Within r2SCAN, the (0001) facet of rhombohedral ScTiFeCo3GaAl (R3m, No. 160) is found to have a surface energy per unit area of 2.01 J/m2. triclinic BeB9O13(OH)3 (P1, No. 1) was studied in r2SCAN, where its cell volume per atom equals 7.1 Å^3/atom. Within r2SCAN, the (110) facet of monoclinic SbO(AsO4) (C2/c, No. 15) is found to have a surface energy per unit area of 0.90 J/m2. Within r²SCAN+rVV10, tetragonal LaMnC (P4/nmm, No. 129) is found to have an enthalpy of formation of -0.18 eV atom⁻¹. Within r2SCAN, Cu8Bi (Pmma) is found to have a cell volume per atom of 13.5 Å^3/atom. Within r²SCAN+rVV10, hexagonal Ti2V3P5 (P6_3/mmc, No. 194) is found to have a cell volume per atom of 14.8 Å^3/atom. Within the RPA on the volume (on r²SCAN's orbitals), rhombohedral ordered Ta0.6Nb0.4Ir3 (R-3m, No. 166) is found to have a V_0 (RPA) of 14.80 Å^3/atom. monoclinic FeIn2Te4 (Cm, No. 8) was studied in r²SCAN+rVV10, where its noncollinear stabilization energy relative to the most stable collinear configuration equals 8.4 meV per magnetic atom, its noncollinear stabilization energy with the crystal structure held fixed equals 7.1 meV per magnetic atom, its E(lowest coplanar or collinear) − E(noncoplanar) equals 0.0 meV per magnetic atom, its energy gain ΔE of the lowest spin order identified, collinear or noncollinear, vs. the candidate's own order equals 8.4 meV per magnetic atom, its spin-spin angle θ_ij of the nearest noncollinear pair equals 126 degrees and its net magnetic moment per magnetic atom with unconstrained spin directions equals 0.22 μB. cubic Ba2LaTaO6 (Fm-3m, No. 225) was studied in r2SCAN, where its magnetization M equals 0.00 μ_B/atom. YNiTiS5 (Cm) was studied in r²SCAN+rVV10 (remark: the magnetic order is undecided), where its magnetization M equals 0.05 μ_B/atom. monoclinic Mg3FeInN4 (Cc, No. 9) was studied in r2SCAN, where its enthalpy of formation equals -0.54 eV atom⁻¹. Within r2SCAN, the (001) surface of ScTi4Co3Pd12 (P4mm) is found to have a surface energy per unit area of 1.87 J/m2.